Formula, Symmetry, System, Theory, Remark, Result
water attack on cluster-modeled SnO2 (Sn(OH)2F-OSn(OH)3) with Sn-O bond rupture in aqueous solution, -, "hydrolysis in pure water, 3 additional explicit water molecules", ωB97M-V/SMD//B3LYP-D4, "this method missed its lab check; includes the metal's uptake of water; the metal may hold too few waters; forms with a further bridge, which can be much lower, were left out", relative electronic energy of the pre-reactive complex (separated reactants set to zero) -179.0 kJ mol⁻¹; relative electronic energy of the Sn–O cleavage transition state (separated reactants as zero) -133.4 kJ mol⁻¹; electronic energy ΔE of the product complex referenced to the free reactants -145.8 kJ mol⁻¹
clean Ge(001)-(2×1) under −3.0% biaxial strain, -, "reaction Ge2H6(g) → GeH3* + GeH3* (dissociative adsorption; the two halves go to facing atoms of two dimer rows) at whichever two nearby dimer atoms give the lowest path (bare Ge and bare Ge), in-plane supercell area 2.41 nm²", transition-state theory on HSE06-D3(BJ)//r²SCAN+rVV10, r2SCAN+rVV10 missed its lab check on barriers, "log rate (base 10, s⁻¹ per free site) with the gas at 1 Torr as the initial state, at 300 °C 2.4; log rate (base 10, s⁻¹ per free site) with the gas at 1 Torr as the initial state, at 400 °C 2.3; log rate (base 10, s⁻¹ per free site) with the gas at 1 Torr as the initial state, at 500 °C 2.2; lg(k/s⁻¹), adsorbed state → TS, at 300 °C 6.8; lg(k/s⁻¹), adsorbed state → TS, at 400 °C 7.6; lg(k/s⁻¹), adsorbed state → TS, at 500 °C 8.2"
MoSi2, "I4/mmm, no. 139", "suspended 0.56 nm diameter [100]-oriented nanowire, 6-atom Mo2Si4 repeat unit", PBEsol on rescaled r²SCAN geometries, partly reconstructed from the ideal cut, "g(EF), electronic density of states per atom at the Fermi level 0.314 states/(eV atom)"
amorphous SiN:H network in which H makes up 20% of the atoms (Si44N62H26 cell), -, "one HF molecule, at one supercell's bottleneck, ringed by 9 Si and 9 N atoms and centred 1.58 Å from the nearest atom of the empty host, with a closest H–N contact of 1.40 Å", transition-state theory on r²SCAN+rVV10, "not checked against measurements; the glass is a bond-switching model; for the intact gas, which may also react with the glass; uncertain by an order of magnitude or more; a real film may be far more permeable", log10 P at 200 °C for that cell (dilute-gas permeability P in mol/(m·s·Pa)) -14.5; log10 P at 400 °C for that cell (dilute-gas permeability P in mol/(m·s·Pa)) -14.8
reaction Ta(CH3)3Cl2(g) + 2 SiH3N(CH3)2(g) → TaSi2(s) + 2 CH3NCH2(g) + 3/2 H2(g) + 3 CH4(g) + 2 HCl(g), -, -, r²SCAN+rVV10//rev-vdW-DF2, "this method missed its lab check, putting depositions too far uphill", "electronic contribution to the reaction energy 0.68 eV; ΔrG at 200 °C, pi = 1 bar for every gas -2.54 eV; ΔrG at 300 °C, pi = 1 bar for every gas -3.17 eV; ΔrG at 400 °C, pi = 1 bar for every gas -3.79 eV"
BN, "F-43m, no. 216", extrinsic SF on (111), HSE06 on r²SCAN geometries, not checked against measurements, planar fault energy 191 mJ/m²
"polar orthorhombic (Pca2_1) ZrO2, Sn on 3.12% of cation sites, uncompensated O vacancies on 3.12% of O sites", -, "mechanically free, single SQS configuration Zr31SnO62, uniform polarization flip, spacer layers turn polar and polar layers turn into spacers", HSE06 on r²SCAN+rVV10 geometries, not checked against measurements, polarisation switching barrier 29.5 meV per formula unit
InGaZnO4, "P2/m, no. 10", "O_i–H_i, ordered cation arrangement, net magnetization 1 μB (q = +2), 0 μB (q = +1), local-minimum rather than ground-state structure for q = +1", DD-r²SCAN, "the pair isn't bound at some charges; one vibration describes it poorly; such barriers missed their lab check, and real ones can be far lower", "classical electron-capture energy barrier from the crossing of the configuration-coordinate curves, initial charge +2 0.72 eV"
MoOCl4 on the (110) surface of molybdenum precovered with 10.7 oxygen atoms per nm², -, slab cell with a surface area of 1.12 nm², rev-vdW-DF2, "the layer rearranges into a higher form than its reference, and a lower one may exist; a pose with a barely broken bond is lower; an adsorbed state may be short-lived; it may split as it lands; the layer has a lower arrangement that the search missed", net QTAIM charge on the adsorbate -1.35 e; work-function difference between the surface with and without the adsorbate 0.29 eV; harmonic ν_max of the adsorbate 608 1/cm
ion-pair production in the gas phase (e + Rh(CO)(PH3) → PH3⁺ + Rh(CO)⁻ + e), -, -, ωB97M-V//ωB97X-D3(BJ), "not checked against measurements; unsure, as CCSD(T) disagrees", thermodynamic energy threshold E_thr at 0 K 10.32 eV
"Mn/h-BN free-standing monolayer with a pentagon-heptagon grain boundary, tilt angle 21.8°, homoelemental N-N bonds (one Mn atom)", -, -, r²SCAN+rVV10, "not checked against measurements; a trap on the path costs more to leave; from below, a trap on the path costs more to leave", "Ea for penetration of the sheet from above, from the landing site 0.96 eV; out-of-plane diffusion barrier across the sheet from the bottom side, from the landing site 0.89 eV"
interstitial F in a stack of amorphous SiO2 between Mo(110) electrodes with 1.8 more O per nm², -, "2.8 Å inside the electrode from interface 1, 8.9×10¹³ per cm²", DFT-HSE06, one site in one model, atoms-in-molecules (AIM) net charge on the fluorine atom -0.85 e
α-cristobalite SiO2(101) with 4.9 F per nm², -, "etch step (*O)SiF3 + COF2(g) → *OCOF + SiF4(g) (COF2 breaking the last Si-O back bond; once the site has reacted with 2 HF), 1.63 nm² cell", r²SCAN+rVV10, not checked against measurements, "reactant adsorption energy (negative if bound) -0.43 eV; overall reaction energy (isolated reactants to isolated products) -0.08 eV; rxn energy (sep. reactants → sep. products, best site found) -0.26 eV; ΔE_rxn from isolated reactants to adsorbed products (before desorption) -0.42 eV"
O vacancy with added NH near the interface of amorphous Al2O3 on amorphous InGaZnO4, -, distance from interface 1 into the amorphous InGaZnO4: 1.5 Å, HISS, one site in one model; the carrier is trapped on other atoms nearby; not checked against measurements, Eb (positive if bound) relative to an isolated NH radical at fixed charge +1 3.46 eV; Eb (positive if bound) relative to an isolated NH radical at fixed charge 0 5.00 eV; binding energy relative to an isolated NH radical (positive if bound) with the Fermi level at the conduction band minimum of amorphous InGaZnO4 5.00 eV
BaTiO3, "P4mm, no. 99", "tetragonal perovskite structure, in tension along [001], other stresses relaxed", DFT-r2SCAN, "in r2SCAN the structure is unstable, or nearly so, even before it's strained", length of the most stretched Ba–O bond at 8.8% tensile strain 2.790 Å; length of the most stretched Ba–O bond at 9.4% tensile strain 2.789 Å; length of the most stretched Ba–O bond at 10% tensile strain 2.789 Å; length of the most stretched Ba–O bond at 10.6% tensile strain 2.789 Å; length of the most stretched Ba–O bond at 11.2% tensile strain 2.790 Å; length of the most stretched Ba–O bond at 11.9% tensile strain 2.790 Å
B3 AlAs, -, "Ge_Al center, charge state +1, free-carrier scattering neglected", r²SCAN + T-matrix and Boltzmann transport, this method missed its lab check on dopants that give free carriers; the defect's scattering is probably a little low, defect density threshold for 10% suppression of κph at T = 300 K 1.2e+19 cm^-3; defect density threshold for 50% suppression of κph at T = 300 K 1.7e+20 cm^-3
gaseous Si(NH2)2(NMe2)2, -, -, PBE0-D3(BJ), -, "molecular dipole moment 0.09 D; highest occupied molecular orbital (HOMO) energy -6.00 eV; calculated HOMO–LUMO gap 5.70 eV; zero-point vibrational energy 576.5 kJ mol⁻¹; standard absolute molar entropy, 298 K 463 J/(mol K); harmonic wavenumber of the strongest infrared band 2975 1/cm"
the gas-phase dissociation SnCl3Br → SnCl2Br + Cl, -, -, CCSD(T)//ωB97X-D3(BJ), not checked against measurements, 0 K bond dissociation energy 3.56 eV
amorphous oxide of Ga and Zn in the atomic ratio 1:5, -, "O atom (bonded to 4 Zn; 3.66 Å from the defect) at an O vacancy holding one H (charge -1; as H on metal; the missing O was bonded to 4 Zn; nearest metals Zn at 1.4 Å, Zn at 1.6 Å, Zn at 1.8 Å, Zn at 2.2 Å and Zn at 3.6 Å)", LAK on r²SCAN geometries, "such values missed their lab check; a learned potential made the glass; metals trap two of the electrons, and in HSE06 such forms are almost never as stable as charge +1", electric quadrupole coupling constant C_Q of the O-17 nucleus -2.90 MHz
0.25 ML O(fcc)/Ir(111)-(2×2), -, "Cl atom (in CH3Cl2Si; bonded to Si, and to Ir of the surface) of reacted SiMeCl3 (split into CH3Cl2Si (on Ir and O) and Cl (on Ir)), adsorbed at an areal density of 0.98/nm²", r²SCAN on r²SCAN+rVV10 geometries, other products may be lower, atoms-in-molecules (AIM) charge on Cl in the ground state -0.63 e; q_Bader(Cl) with the core hole (hole charge included) -0.06 e; core-hole-induced increase in the adsorbate's Bader electron count (overestimates CT) 0.47
tetragonal (P42/nmc) Hf0.5Zr0.5O2 with Ba on 3.12% of the cation sites and compensating vacancies on 1.56% of the O sites, -, "clamped to the polar phase's (001) plane at -3% biaxial strain, in its own lowest orientation, one quasi-random Zr16Hf15BaO63 cell", DFT (LDA), "not checked against measurements; the tetragonal cell is distorted, and is tetragonal only on average", "min(apc, bpc, cpc) 4.849 Å; intermediate pseudocubic lattice constant 5.061 Å; longest edge of the pseudocubic cell 5.217 Å"
monoclinic HfO2, "P2_1/c, no. 14", "Rh_i center, overall spin moment 0 μB when the defect charge is +1, 1 μB when it is 0", HISS, one charge is never the lowest (negative U); a lower electronic state was found; the host also self-traps holes; such values missed their lab check, "vertical transition energy for radiative hole capture, initial charge state 0 3.44 eV"
hexagonal Laves phase ScOs2, -, -, PBEsol + Boltzmann transport, the same calculation in r2SCAN missed its lab check; the mean free path is too short for Boltzmann transport to be reliable, "ρa(673 K), phonon-limited 200 μΩ-cm; ρc(673 K), phonon-limited 75.4 μΩ-cm; phonon-limited electrical resistivity at 673 K, averaged over directions 129 μΩ-cm"
reaction Ru(tmm)(CO)3* + O* → Ru(CH2C(CH)CH2)(CO)3* + OH* on Ru(10-15), -, tmm: trimethylenemethane, harmonic transition-state theory on RPBE//rev-vdW-DF2, "a lower path, on which other bonds change too, may exist; only an estimate, as no saddle converged", log10 of the forward reaction rate per site in s⁻¹ at unit coverages and 200 °C -6.3; log10 of the forward reaction rate per site in s⁻¹ at unit coverages and 300 °C -2.9; log10 of the forward reaction rate per site in s⁻¹ at unit coverages and 400 °C -0.5; log10 of the backward rate constant in site⁻¹ s⁻¹ at 300 °C and unit coverages -6.9
Pbcn HfO2 with 12.5% V on the cation sublattice and 3.12% of the cation sites left vacant for charge compensation, -, "unstressed, disorder represented by a single Hf27V4O64 quasirandom cell", r²SCAN+rVV10, -, effective CN of V 4.2; average bond length lav of V 1.798 Å; effective CN of Hf 5.7; average bond length lav of Hf 2.074 Å; effective CN of O 2.6; average bond length lav of O 2.020 Å
clean GaN(11-20), -, "reaction Mg (adatom) + Ga (top layer) → Mg (top layer) + Ga (adatom) (incorporation of an adatom), 1.14 nm² cell", HSE06-D3(BJ)//r²SCAN+rVV10, not checked against measurements, "incorporation energy, with negative values meaning that incorporation is favored -0.74 eV"
sapphire (Al2O3), -, "Sb_Al center, defect charge +2, concentration 1e20 cm⁻³, carrier-phonon scattering not included", r²SCAN + T-matrix and Boltzmann transport, this method missed its lab check on dopants that give free carriers; the defect's scattering is probably a little low, defect contribution to the mean phonon scattering rate at 2 THz 1.3 ns⁻¹; defect contribution to the mean phonon scattering rate at 3 THz 9.7 ns⁻¹; defect contribution to the mean phonon scattering rate at 4 THz 64 ns⁻¹; defect contribution to the mean phonon scattering rate at 6 THz 220 ns⁻¹; defect contribution to the mean phonon scattering rate at 8 THz 130 ns⁻¹; defect contribution to the mean phonon scattering rate at 12 THz 160 ns⁻¹
amorphous oxide of In and Zn in the atomic ratio 5:1, -, "In atom (bonded to 6 O; 3.77 Å from the defect) at an O vacancy (charge +2; the missing O was bonded to 4 In; nearest metals In at 2.3 Å, In at 2.5 Å, In at 2.6 Å, In at 2.7 Å and Zn at 3.2 Å)", DFT-r2SCAN, "not checked against measurements; a learned potential made the glass; without the cell's charged background, about 0.2 eV higher per unit of positive charge; with the core hole its sign may differ", "In 1s binding energy shift without final-state effects, relative to the In average in the defect-free film -0.11 eV; initial-state In 1s core-level binding energy shift relative to the same atom in the defect-free structure 0.04 eV"
diamond cubic Si, -, "Zr_i center, charge +2, spin 1, about C3v symmetry, nucleus: Si with 4 Si at 2.33 to 2.36 Å, 4.85 Å from the atom with the most spin, mean of 3 alike", DFT-HSE06, the isotropic part lacks core polarization, smallest-magnitude principal value of the ²⁹Si hyperfine tensor -10.5 MHz; ²⁹Si hyperfine parameter A2 (principal values ordered by magnitude) -10.7 MHz; ²⁹Si principal hyperfine coupling constant of largest magnitude -12.9 MHz
δ-ZnCl2 cut to expose its (100) plane, -, "reaction Zn* + Cl* + H(Me2amd)(g) → Zn(Me2amd)* + HCl(g) (Me2amd = N,N'-dimethylacetamidinate) at a top Zn atom (originally bonded to 4 Cl), 1.82 nm² slab cell", HSE06-D3(BJ)//r²SCAN+rVV10, not checked against measurements, energy of reaction for ligand uptake 0.35 eV
gas-phase negative-ion formation process NiH + e⁻ → H⁻ + Ni, -, -, ωB97M-V//ωB97X-D3(BJ), not checked against measurements; the double hybrid and the other functionals disagree, thermodynamic energy threshold E_thr at 0 K 2.20 eV
β-Si3N4, -, "Y_Si center, charge 0, spin 1/2, about Cs symmetry, nucleus: Y with 5 N at 2.08 to 2.84 Å, part of the defect, 2.17 Å from the atom with the most spin", PBEsol on HSE06 geometries, the isotropic part lacks core polarization, isotropic part of the ⁸⁹Y hyperfine tensor 5.40 MHz; ⁸⁹Y dipolar hyperfine coupling constant T (A∥ = A_iso + 2T) -1.69 MHz